5-layer stack of H-MoTe2 in AbA BcB AbA BcB CaC stacking, registry given bottom first, anions in caps by r2SCAN+rVV10 (remark: not checked against measurements) => valence band maximum at the Γ point with respect to the top-surface vacuum level -5.053 eV, layer-projected weight of the valence band maximum (VBM) on layer 1 from the bottom 2 %, layer-projected weight of the valence band maximum (VBM) on layer 2 from the bottom 14 %, layer-projected weight of the valence band maximum (VBM) on layer 3 from the bottom 28 %, layer-projected weight of the valence band maximum (VBM) on layer 4 from the bottom 40 %, layer-projected weight of the valence band maximum (VBM) on layer 5 from the bottom 15 %
a 3-layer stack of α-In2Se3 (fourfold side down) in AbBcA CaAbC BcCaB stacking, sites lettered from the bottom, anions in capitals by rev-vdW-DF2 (remark: not checked against measurements; rough, as the gap is nearly or fully closed) => valence band edge Ev relative to the vacuum above the top surface -6.481 eV, CBM energy referenced to the top-surface vacuum level -6.563 eV
parallel-stacked bilayer WSi₂N₄ (AbBcBbA BcCaCcB), under a normal load of 8 GPa, stacking sequence read from the bottom, uppercase = anion by rev-vdW-DF2 with spin-orbit coupling (remark: not checked against measurements) => valence band maximum at the Γ point with respect to the top-surface vacuum level -4.792 eV, layer-projected weight of the valence band maximum (VBM) on layer 1 from the bottom 97 %, layer-projected weight of the valence band maximum (VBM) on layer 2 from the bottom 3 %, conduction band minimum at K relative to the top vacuum level -3.249 eV, contribution of layer 1 from the bottom to the conduction band minimum 0.00 %, contribution of layer 2 from the bottom to the conduction band minimum 100 %
a 4-layer stack of GaSe in AbbA CaaC AbbA BaaB stacking, sites lettered from the bottom, anions in capitals by r2SCAN+rVV10 (remark: not checked against measurements) => VBM relative to the vacuum level above (at 0.07 of the way from Γ to K) -5.501 eV, layer-projected weight of the valence band maximum (VBM) on layer 1 from the bottom 14 %, layer-projected weight of the valence band maximum (VBM) on layer 2 from the bottom 36 %, layer-projected weight of the valence band maximum (VBM) on layer 3 from the bottom 36 %, layer-projected weight of the valence band maximum (VBM) on layer 4 from the bottom 14 %, conduction band minimum at Γ relative to the top vacuum level -3.785 eV
HfSe₂ under SnSSe (S-Sn-Se from the bottom), AbC BaC-stacked bilayer, stacking notation starts at the bottom, capitals mark anions, common in-plane lattice imposed on the layers by rev-vdW-DF2 with spin-orbit coupling (remark: not checked against measurements; rough, as the gap is nearly or fully closed) => valence band maximum at the Γ point with respect to the top-surface vacuum level -5.351 eV, layer-projected weight of the valence band maximum (VBM) on layer 1 from the bottom 100 %, layer-projected weight of the valence band maximum (VBM) on layer 2 from the bottom 0.00 %, CB edge position (M point) vs. top vacuum level -5.309 eV, contribution of layer 1 from the bottom to the conduction band minimum 18 %, contribution of layer 2 from the bottom to the conduction band minimum 82 %
GaSe-type In₂SeTe bilayer in AbbA BaaB stacking with the layers facing each other through their Te planes, each layer Te-In-In-Se from the interface outward, registry given bottom first, anions in caps by r2SCAN+rVV10 (remark: not checked against measurements) => VBM relative to the vacuum level above (at 0.19 of the way from Γ to K) -5.770 eV, layer-projected weight of the valence band maximum (VBM) on layer 1 from the bottom 50 %, layer-projected weight of the valence band maximum (VBM) on layer 2 from the bottom 50 %, conduction band minimum at Γ relative to the top vacuum level -4.476 eV, contribution of layer 1 from the bottom to the conduction band minimum 50 %, contribution of layer 2 from the bottom to the conduction band minimum 50 %
antiparallel bilayer of H-WTe2 on ZrS2 in AbC AcA stacking, stacking notation starts at the bottom, capitals mark anions, common in-plane lattice imposed on the layers by r2SCAN+rVV10 (remark: not checked against measurements; rough, as the gap is nearly or fully closed) => energy of the valence band top at K measured from the vacuum level above -4.959 eV, layer-projected weight of the valence band maximum (VBM) on layer 1 from the bottom 0.00 %, layer-projected weight of the valence band maximum (VBM) on layer 2 from the bottom 100 %, CB edge position (M point) vs. top vacuum level -4.966 eV, contribution of layer 1 from the bottom to the conduction band minimum 98 %, contribution of layer 2 from the bottom to the conduction band minimum 2 %
bilayer of GaSe-type In2SSe (S-In-In-Se from the bottom) on InSe in AbbA CbbC stacking, stacking notation starts at the bottom, capitals mark anions, common in-plane lattice imposed on the layers by r2SCAN+rVV10 (remark: not checked against measurements) => VBM relative to the vacuum level above (at 0.15 of the way from Γ to K) -5.917 eV, layer-projected weight of the valence band maximum (VBM) on layer 1 from the bottom 58 %, layer-projected weight of the valence band maximum (VBM) on layer 2 from the bottom 42 %, conduction band minimum at Γ relative to the top vacuum level -4.401 eV, contribution of layer 1 from the bottom to the conduction band minimum 23 %, contribution of layer 2 from the bottom to the conduction band minimum 77 %
monolayer TaOF₂ (NbOI₂ type), structure relaxed starting from a polar configuration by PBEsol with spin-orbit coupling (remark: not checked against measurements; rough, as the gap is nearly or fully closed; it has no polar well) => energy of the valence band top at S measured from the vacuum level above -5.595 eV, conduction band minimum at Γ relative to the top vacuum level -5.450 eV
parallel bilayer of GaSe-type AlS in AbbA BccB stacking, registry given bottom first, anions in caps by rev-vdW-DF2 with spin-orbit coupling (remark: not checked against measurements) => VBM relative to the vacuum level above (at 0.27 of the way from Γ to K) -6.199 eV, layer-projected weight of the valence band maximum (VBM) on layer 1 from the bottom 51 %, layer-projected weight of the valence band maximum (VBM) on layer 2 from the bottom 49 %, CB edge position (M point) vs. top vacuum level -4.372 eV, contribution of layer 1 from the bottom to the conduction band minimum 40 %, contribution of layer 2 from the bottom to the conduction band minimum 60 %
a 6-layer stack of WSe2 in AbA BcB CaC BcB CaC BcB stacking, sites lettered from the bottom, anions in capitals by rev-vdW-DF2 with spin-orbit coupling (remark: not checked against measurements) => valence band maximum at the Γ point with respect to the top-surface vacuum level -4.996 eV, layer-projected weight of the valence band maximum (VBM) on layer 1 from the bottom 2 %, layer-projected weight of the valence band maximum (VBM) on layer 2 from the bottom 13 %, layer-projected weight of the valence band maximum (VBM) on layer 3 from the bottom 30 %, layer-projected weight of the valence band maximum (VBM) on layer 4 from the bottom 30 %, layer-projected weight of the valence band maximum (VBM) on layer 5 from the bottom 21 %
a bilayer of α-In2Se3-type Ga2Te3 (fourfold side down) in AbBcA CbBaC stacking, sites lettered from the bottom, anions in capitals by rev-vdW-DF2 with spin-orbit coupling (remark: not checked against measurements; rough, as the gap is nearly or fully closed; a layer's own planes slip at some shifts, so it may keep its form only by symmetry) => valence band maximum at the Γ point with respect to the top-surface vacuum level -5.156 eV, layer-projected weight of the valence band maximum (VBM) on layer 1 from the bottom 2 %, layer-projected weight of the valence band maximum (VBM) on layer 2 from the bottom 98 %, EC − E_vac (vacuum above, CBM at k = Γ + 0.96(M − Γ)) -5.259 eV, contribution of layer 1 from the bottom to the conduction band minimum 84 %, contribution of layer 2 from the bottom to the conduction band minimum 16 %
ML SnS₂ atop polar ML CuGaP₂Se₆, √3×√3 SnS₂ on the Cu-free side of the 1×1 polar layer, rotated 30°, polar layer strained to match and polarized away from the interface by rev-vdW-DF2 (remark: not checked against measurements) => valence band edge Ev relative to the vacuum above the top surface -6.077 eV, CBM energy referenced to the top-surface vacuum level -5.416 eV
monolayer MgBr₂ on monolayer ZrSe₂ in antiparallel AbC BaC stacking, stacking notation starts at the bottom, capitals mark anions, common in-plane lattice imposed on the layers by r2SCAN+rVV10 (remark: not checked against measurements) => valence band maximum at the Γ point with respect to the top-surface vacuum level -5.940 eV, layer-projected weight of the valence band maximum (VBM) on layer 1 from the bottom 100 %, layer-projected weight of the valence band maximum (VBM) on layer 2 from the bottom 0.00 %, CB edge position (M point) vs. top vacuum level -5.075 eV, contribution of layer 1 from the bottom to the conduction band minimum 100 %, contribution of layer 2 from the bottom to the conduction band minimum 0.00 %
single CuInP₂S₆-type layer of AgInP₂Se₆, P down, relaxed from a polar starting geometry by DFT (PBEsol) (remark: not checked against measurements; it has no polar well) => valence band edge Ev relative to the vacuum above the top surface -5.286 eV, CBM energy referenced to the top-surface vacuum level -4.382 eV
AbC/AcB structure of antiparallel (AP) bilayer GeI₂, registry given bottom first, anions in caps by rev-vdW-DF2 with spin-orbit coupling (remark: not checked against measurements) => VBM relative to the vacuum level above (at 0.20 of the way from Γ to K) -5.832 eV, layer-projected weight of the valence band maximum (VBM) on layer 1 from the bottom 51 %, layer-projected weight of the valence band maximum (VBM) on layer 2 from the bottom 49 %, conduction band minimum at Γ relative to the top vacuum level -3.963 eV, contribution of layer 1 from the bottom to the conduction band minimum 48 %, contribution of layer 2 from the bottom to the conduction band minimum 52 %
Ga₂SeTe₂ quintuple layer of α-In₂Se₃ type (Te-Ga-Te-Ga-Se from the top), relaxed from a polar start, tetrahedral metal below and octahedral metal above by DFT-LDA (remark: not checked against measurements; rough, as the gap is nearly or fully closed; another form is lower than the polar one) => valence band edge Ev relative to the vacuum above the top surface -4.911 eV, CBM energy referenced to the top-surface vacuum level -5.151 eV
antiparallel bilayer of GaSe-type AlSe on ZrS₂ in AbC BaaB stacking, stacking notation starts at the bottom, capitals mark anions, common in-plane lattice imposed on the layers by HSE06 on r2SCAN+rVV10 geometries (remark: not checked against measurements) => VBM relative to the vacuum level above (at 0.28 of the way from Γ to K) -6.348 eV, layer-projected weight of the valence band maximum (VBM) on layer 1 from the bottom 8 %, layer-projected weight of the valence band maximum (VBM) on layer 2 from the bottom 92 %, CB edge position (M point) vs. top vacuum level -5.047 eV, contribution of layer 1 from the bottom to the conduction band minimum 100 %, contribution of layer 2 from the bottom to the conduction band minimum 0.00 %
an NbOI2-type monolayer of NbOI2, at +4% biaxial strain, relaxed from a polar start by PBEsol with spin-orbit coupling (remark: not checked against measurements) => valence band maximum relative to the vacuum above (at X) -5.175 eV, conduction band minimum at Γ relative to the top vacuum level -4.215 eV
bilayer of GaSe-type GaInS2 (S-Ga-In-S from the bottom) on SnSe2 in AbC AbbA stacking, stacking notation starts at the bottom, capitals mark anions, common in-plane lattice imposed on the layers by r2SCAN+rVV10 (remark: not checked against measurements) => valence band edge relative to the vacuum level above the top surface (at 0.24 of the distance from Γ to M) -6.519 eV, layer-projected weight of the valence band maximum (VBM) on layer 1 from the bottom 100 %, layer-projected weight of the valence band maximum (VBM) on layer 2 from the bottom 0.00 %, CB edge position (M point) vs. top vacuum level -5.475 eV, contribution of layer 1 from the bottom to the conduction band minimum 96 %, contribution of layer 2 from the bottom to the conduction band minimum 4 %
SeWS/SWSe bilayer of Janus WSSe in the AbA BcB configuration, with -2% biaxial strain applied, stacking notation starts at the bottom, capitals mark anions by rev-vdW-DF2 (remark: not checked against measurements) => valence band edge Ev relative to the vacuum above the top surface -4.902 eV, CBM energy referenced to the top-surface vacuum level -3.721 eV
bilayer of ZrSSe (Se-Zr-S from the bottom) on ZrSSe (S-Zr-Se from the bottom) in AbC AbC stacking, registry given bottom first, anions in caps by r2SCAN+rVV10 (remark: not checked against measurements) => valence band maximum at the Γ point with respect to the top-surface vacuum level -6.183 eV, layer-projected weight of the valence band maximum (VBM) on layer 1 from the bottom 50 %, layer-projected weight of the valence band maximum (VBM) on layer 2 from the bottom 50 %, CB edge position (M point) vs. top vacuum level -5.178 eV, contribution of layer 1 from the bottom to the conduction band minimum 50 %, contribution of layer 2 from the bottom to the conduction band minimum 50 %
bilayer of MoSiGeN4 (N-Si-N-Mo-N-Ge-N from the bottom) on WSi2N4 in AbBcBbA BcCaCcB stacking, stacking notation starts at the bottom, capitals mark anions, common in-plane lattice imposed on the layers by HSE06 on r2SCAN+rVV10 geometries (remark: not checked against measurements) => valence band maximum at the Γ point with respect to the top-surface vacuum level -5.906 eV, layer-projected weight of the valence band maximum (VBM) on layer 1 from the bottom 99 %, layer-projected weight of the valence band maximum (VBM) on layer 2 from the bottom 1 %, conduction band minimum at K relative to the top vacuum level -4.218 eV, contribution of layer 1 from the bottom to the conduction band minimum 0.00 %, contribution of layer 2 from the bottom to the conduction band minimum 100 %